DFT results

According to DFT (PBEsol), the gold indium antimonide Au4InSb (space group R3) has an E_form of -0.04 eV/atom. According to PBE+D3(BJ), In4TeSeS2 (space group P3m1) has an E_form of -0.45 eV/atom. At the PET-OMat-S (machine-learned potential) level, intermetallic Li2InPb (space group P6_3/mmc) shows an E_form of -0.14 eV/atom. At the SevenNet-l3i5 (machine-learned potential) level, gallium antimonate (GaSbO4) (space group P3_121) shows an E_form of -1.39 eV/atom.